DFT results

K5BaH7 (space group Cmcm) / DFT (r2SCAN) / me* (DOS): 0.84 m₀ / effective density of states for electrons at T = 300 K: 1.9e+19 cm⁻³ / CB1–CB2 separation: 0.00 eV / valence-band hole effective mass: 4.6 m₀ / valence-band density-of-states effective mass: 8.1 m₀ / NV (300 K): 5.8e+20 cm⁻³
Ca3InH2 (space group Cmcm) / DFT (r2SCAN) / average atomic basin volume of calcium from Bader analysis: 16.3 Å³ / average atomic basin volume of indium from Bader analysis: 63.9 Å³ / average atomic basin volume of hydrogen from Bader analysis: 11.9 Å³